Simulation summary

We ran PBEsol + a wind-force scattering model on the vacancy-mediated jump of one Mg solute atom into an adjacent vacant Ru site in hexagonal Ru (P6_3/mmc, No. 194) (migration path of 2.64 Å, initial-to-final site vector (0.33, 0.67, 0.5) in crystal coordinates) (remark: the same calculation in r2SCAN missed its lab check; its sign is often wrong in transition metals) and found that its wind effective charge–resistivity product K for current along the hop direction (negative if the atom is pushed with the electrons) is 42 uOhm cm.